{"compound": "diamond-cubic germanium", "system": "substitutional Fe (FeGe)", "method": "DD-RSH-CAM", "nearest-neighbour Fe–Ge distance, charge state 0 [Å]": 2.45, "distance of the Fe atom from the lattice site, charge 0 [Å]": 0.12, "nearest-neighbour Fe–Ge distance, charge state -1 [Å]": 2.44, "distance of the Fe atom from the lattice site, charge -1 [Å]": 0.09, "nearest-neighbour Fe–Ge distance, charge state -2 [Å]": 2.42, "distance of the Fe atom from the lattice site, charge -2 [Å]": 0.07}